RhTeS2 in C2/m (+2.4% biaxial strain in the (001) plane) was studied in HISS (remark: without LO-TO splitting), where its highest phonon wavenumber at q = 0 (without LO–TO splitting) equals 378 1/cm.

Within DFT (PBEsol), InAu2 in No. 139 (remark: without LO-TO splitting) is found to have a highest phonon wavenumber at q = 0 (without LO–TO splitting) of 151 1/cm.

Within r2SCAN+D3(BJ), LaSb2O4Br in No. 123 (remark: without LO-TO splitting) is found to have a highest phonon wavenumber at q = 0 (without LO–TO splitting) of 528 1/cm.

Cd2Zn3SSe4 in R3m (-1.5% biaxial strain in the (11-20) plane) was studied in DFT (PBEsol) (remark: without LO-TO splitting), where its highest phonon wavenumber at q = 0 (without LO–TO splitting) equals 323 1/cm.

Pd3AuW2 in No. 25 (uniaxial strain ∥ [001]: +2.4%) was studied in EAM (force field) (remark: without LO-TO splitting), where its highest phonon wavenumber at q = 0 (without LO–TO splitting) equals 176 1/cm.

AlCrMnW in No. 216 was studied in HSE06 hybrid DFT (remark: doubtful; without LO-TO splitting), where its highest phonon wavenumber at q = 0 (without LO–TO splitting) equals 304 1/cm.

Within PET-MAD-S 1.6+D3(BJ) (machine-learned potential), Cu2TeI6 in No. 148 (remark: without LO-TO splitting) is found to have a highest phonon wavenumber at q = 0 (without LO–TO splitting) of 182 1/cm.

GaCuRh2 in No. 225 was studied in DFT (PBEsol) (remark: without LO-TO splitting), where its highest phonon wavenumber at q = 0 (without LO–TO splitting) equals 238 1/cm.

Within DFT (PBEsol), ZnCo2Nb in No. 225 ((001) in-plane biaxial strain of +2.4%, no out-of-plane cell relaxation) (remark: without LO-TO splitting) is found to have a highest phonon wavenumber at q = 0 (without LO–TO splitting) of 214 1/cm.

ZnZr4C2Sb in No. 187 was studied in MACE-MPA-0 (machine-learned potential) (remark: without LO-TO splitting), where its highest phonon wavenumber at q = 0 (without LO–TO splitting) equals 456 1/cm.

Fr2MoCuI6 in Fm-3m was studied in HSE06 hybrid DFT (remark: not the ground state; without LO-TO splitting), where its highest phonon wavenumber at q = 0 (without LO–TO splitting) equals 170 1/cm.

β-BeO (-1.2% isotropic strain within the (100) plane) was studied in DFT (PBEsol) (remark: without LO-TO splitting), where its highest phonon wavenumber at q = 0 (without LO–TO splitting) equals 984 1/cm. As measured, unstrained BeO (bromellite, P63mc) has a highest zone-centre phonon of 1097 cm⁻¹ (Raman).

SnMgNa2Se4 in No. 82 (1 GPa) was studied in DFT (PBEsol) (remark: without LO-TO splitting), where its highest phonon wavenumber at q = 0 (without LO–TO splitting) equals 317 1/cm.

Within DFT-LDA, In4N2PSb in No. 156 (remark: without LO-TO splitting) is found to have a highest phonon wavenumber at q = 0 (without LO–TO splitting) of 502 1/cm.

Cs2FrI3F6 in No. 12 was studied in r2SCAN meta-GGA (remark: without LO-TO splitting), where its highest phonon wavenumber at q = 0 (without LO–TO splitting) equals 449 1/cm.

ordered In0.5Al0.5P0.25As0.75 in No. 8 was studied in r2SCAN meta-GGA (remark: without LO-TO splitting), where its highest phonon wavenumber at q = 0 (without LO–TO splitting) equals 388 1/cm.